Simulation summary

| Compound | Symmetry | Case | Functional | Lowest optical-branch frequency at the BZ center (negative for an imaginary mode) [cm⁻¹] |
|---|---|---|---|---|
| Si3GeTe4I4 | No. 1 | (010) biaxial strain, ε∥ = -2.25%, ε⊥ = 0 | PET-OMat-S+D3(BJ) (machine-learned potential) | 34.08 |